First-principles data

Formula & Symmetry & Theory & Result \\
\hline
AcAg2F6 & C2/m & r2SCAN & ΔHf -2.67 eV atom⁻¹ \\
K2MgBr6 & C2/m & r2SCAN+rVV10 & plasma energy 3.49 eV; root-mean-square Fermi velocity 11.7 ×10⁵ m/s; electrical resistivity times electron MFP 46.8 ×10⁻¹⁶ Ω m²; plasma frequency along the direction where it is lowest 0.04 eV; maximum plasma energy ħω_p 6.05 eV; resistivity–mean free path product along the best axis 15.6 ×10⁻¹⁶ Ω m² \\